Calculated properties

Cr2Pd3Pt3 (space group Fmmm), spins alternating (010) planes
functional: DFT-PBEsol
density of states within about 0.4 eV of the Fermi level: 1.323 states/eV per atom
largest spin moment on one atom: 2.785 μB

AuNi6Ir (space group P4/mmm, no. 123)
functional: DFT-PBEsol
density of states within about 0.2 eV of the Fermi level: 1.663 states/eV per atom
spin polarisation near the Fermi level: -26.00 %
largest spin moment on one atom: 0.543 μB